Simulation summary

- Al2O3 on As-terminated In0.5Ga0.5As(001), Al atom (bonded to 1 F at 1.77 Å, 4 O at 1.94 to 2.29 Å and 1 As at 2.58 Å; bonded to the added F; 1.3 Å into the amorphous Al2O3 from the interface) at an As dangling bond (backed by one Al, one Ga and one In) with added F (charge -2; 0.1 Å into the In0.5Ga0.5As from the interface) in a stack: HSE (remark: one small model of the interface; the alloy is an ordered stand-in; the passivant doesn't stay bonded at the defect; the defect has rebonded away from its first site) intrinsic-atomic-orbital (IAO) charge of Al (ground state) 1.13 e
- amorphous Al2O3 on amorphous InGaZnO4, Al atom (bonded to 4 O at 1.77 to 1.96 Å and 1 F at 1.78 Å; bonded to the added F; 3.3 Å into the amorphous Al2O3 from the other interface) at an O vacancy with added 2 F (charge 0; 5.6 Å into the amorphous Al2O3 from the interface) in a stack: HSE (remark: one small model of the interface) intrinsic-atomic-orbital (IAO) charge of Al (ground state) 1.35 e
- amorphous Al2O3 on amorphous SiO2, Al atom (bonded to 1 H at 1.63 Å and 3 O at 1.71 to 1.74 Å; bonded to the added H; 2.3 Å into the amorphous Al2O3 from the interface) at an O vacancy with added 2 H (charge 0; 2.2 Å into the amorphous Al2O3 from the interface) in a stack: HSE (remark: one small model of the interface) intrinsic-atomic-orbital (IAO) charge of Al (ground state) 1.24 e
- epitaxial Al0.25Ga0.75N constrained to the in-plane lattice of its GaN(0001) substrate, Al atom (bonded to 1 H at 1.76 Å and 4 N at 1.93 to 2.00 Å; bonded to the added H; 1.6 Å into the Al0.25Ga0.75N from the interface at the Ga face (0001) of GaN) at interstitial H (charge -1; 2.3 Å into the Al0.25Ga0.75N from the interface at the Ga face (0001) of GaN) in a stack: HSE (remark: one small model of the interface; the alloy is an ordered stand-in) intrinsic-atomic-orbital (IAO) charge of Al (ground state) 1.03 e
- Al2O3/Si(001) stack, Al atom (bonded to 4 O at 1.75 to 1.79 Å; 3.2 Å from the defect's centre; 1.7 Å into the amorphous Al2O3 from the interface) at a Si dangling bond (backed by two Si and one O) with P in place of the Si (charge -1; spin moment 1 μB; 0.8 Å into the Si from the interface) in a stack: HSE (remark: one small model of the interface; includes a wider rearrangement of the stack) intrinsic-atomic-orbital (IAO) charge of Al (ground state) 1.31 e